tetragonal CaBaSi (P4/nmm) was studied in r²SCAN, where its calculated Kane energy of the transition across the least direct gap equals 1.63 eV and its calculated height of the onset of absorption above the band gap equals 0.04 eV. Within r²SCAN, tetragonal PbCaCs2H6 (P4/mmm) is found to have a calculated Kane energy of the transition across the least direct gap of 8.37 eV and a calculated height of the onset of absorption above the band gap of 0.01 eV. Within r²SCAN, rhombohedral Ca2PI (R-3m) is found to have a calculated Kane energy of the transition across the least direct gap of 0.95 eV. Sr(PF6)Cl (P4/nmm) (gap: G0W0, wavelength: 157, thickness: 500) was studied in r²SCAN, where its calculated Kane energy of the transition across the least direct gap equals 1.92 eV. Within r²SCAN, alpha-Ga2O3 is found to have a calculated Kane energy of the transition across the least direct gap of 4.59 eV. zircon-type ScVO4 (I41/amd) was studied in r²SCAN, where its calculated Kane energy of the transition across the least direct gap equals 0.00 eV. Within r²SCAN, monoclinic NbTiSbO6 (Cc) is found to have a calculated Kane energy of the transition across the least direct gap of 0.00 eV. cubic PtTl2Cl6 (Fm-3m) (gap: HSE06, wavelength: 589, thickness: 500) was studied in r2SCAN+rVV10, where its calculated Kane energy of the transition across the least direct gap equals 0.00 eV.